First-principles data

r2SCAN+D4 gives Ti2(OH)2C [R-3m] an average volume per atom of 8.5 Å^3/atom.